Task: estimate the r2SCAN with HSE06 band edges result for H in an interstitial position in TiGa$_{4}$O$_{8}$ (space group C2/m) (remark: further charges may be stable).
Answer: ε(1+/0) − E$_{v}$ 3.50 eV and E$_{c}$ − ε(1+/0) 0.76 eV

Q: What does DFT-r2SCAN give for a WY$_{2}$O$_{6}$(011) slab (space group P2$_{1}$2$_{1}$2$_{1}$) (terminated by a half layer of O over O, from the bulk band edges)?
A: The VBM depth below vacuum is 6.51 eV.

Task: estimate the DFT-r2SCAN result for a Zr$_{4}$O(01$\bar{1}$2) slab (space group R$\bar{3}$) (terminated by 2 Zr over O).
Answer: work function φ 3.10 eV

Task: estimate the r2SCAN with HSE06 band edges result for a missing Rh atom in RhSr$_{2}$SbO$_{6}$ (space group P2$_{1}$/c) (remark: further charges may be stable).
Answer: ε(2−/3−) − E$_{v}$ 0.74 eV and E$_{c}$ − ε(2−/3−) 1.29 eV

Q: What does r2SCAN+rVV10 with HSE06 band edges give for Sm substituting for Ba in TiBa$_{4}$Sb$_{4}$ (space group P4$_{2}$/nmc) (at the chemical potential limit most favorable to the defect)?
A: The formation energy for E$_{F}$ in the middle of the band gap is 0.86 eV.

Q: What does DFT-r2SCAN give for a Ru$_{2}$HfY(100) slab (space group P4/mmm) (terminated by a half layer of YHf over 2 Ru)?
A: The average surface stress (f$_{xx}$ + f$_{yy}$)/2 (positive in tension) is 0.8 N/m.

Q: What does r2SCAN+rVV10 with HSE06 band edges give for Mg substituting for La in LaSrAsSe (space group R3m) (at the chemical potential limit most favorable to the defect)?
A: The E$_{f}$(q = 0, E$_{F}$ = E$_{VBM}$) is 1.75 eV and the E$_{f}$(q = -1, E$_{F}$ = E$_{VBM}$) is 1.78 eV.

Task: estimate the DFT-HSE06 result for the complex formed by Zn substituting for Al and a missing Al atom in alpha-Al$_{2}$O$_{3}$ (remark: Zn_Al–v_Al(+2) can rearrange into a lower defect; Zn_Al–v_Al can rearrange into a lower defect; shallow levels aren't counted).
Answer: maximum stable charge 2 e

Task: estimate the r2SCAN with HSE06 band edges result for Li in an interstitial position in Au$_{2}$Se$_{4}$O$_{11}$ (space group C2/c) (assuming phase equilibrium with the bulk decomposition products) (remark: further charges may be stable).
Answer: formation energy for E$_{F}$ in the middle of the band gap 0.55 eV

Q: What does r2SCAN+rVV10 with HSE06 band edges give for Al substituting for Zn in ordered Mg$_{0.25}$Cd$_{0.5}$Zn$_{0.25}$Se (space group I$\bar{4}$)?
A: The ε(1+/0) − E$_{v}$ is 2.20 eV and the E$_{c}$ − ε(1+/0) is 0.03 eV.

Task: estimate the DFT-r2SCAN result for the (311) surface of Y2ZnO4 (space group C2/m) (ending in ZnO (out of Y2ZnO4) over Y2O3 (out of Y2ZnO4) and Y2ZnO4).
Answer: energy of occupied surface states above the valence band maximum 0.16 eV and average surface stress (f$_{xx}$ + f$_{yy}$)/2 (positive in tension) 0.9 N/m

Q: What does r2SCAN with HSE06 band edges give for a missing B atom in aragonite-type PrBO$_{3}$?
A: The unpaired electron count at charge +2 is 1, the unpaired electron count at charge +1 is 0.00, the unpaired electron count at charge -1 is 0.00, the unpaired electron count at charge -2 is 1 and the unpaired electron count at charge -3 is 0.00.

Task: estimate the r2SCAN+U result for the (10$\bar{2}$) surface plane of angelellite (Fe$_{4}$O$_{11}$As$_{2}$) (terminated by O over O and O).
Answer: surface energy 0.71 J m-2

Task: estimate the r2SCAN+rVV10 result for a C$_{7}$H$_{3}$NO$_{4}$Pb(011) slab (space group P2$_{1}$/c) (terminated by H (out of C$_{2}$O$_{2}$H$_{3}$) over H (out of ONH), C, a half layer of C, PbO, ON (out of ONH), Pb, C$_{2}$O$_{2}$H$_{2}$ (out of C$_{2}$O$_{2}$H$_{3}$) and OH).
Answer: surface energy 0.29 J m-2

Q: What does DFT-r2SCAN give for Al at infinite dilution in CrB-type MnB (remark: it replaces Mn)?
A: The heat of solution ΔH$_{sol}$ at the solubility limit is 0.57 eV and the relaxation volume ΔV$_{rel}$ is 1.2 Å³ per solute atom.

Q: What does r2SCAN+rVV10 give for a random substitutional alloy of Nb$_{3}$Te$_{3}$Se (space group P6$_{3}$/m)?
A: The mean nearest-neighbor Nb–Te bond distance is 2.85 Å and the mean nearest-neighbor Nb–Se bond distance is 2.72 Å.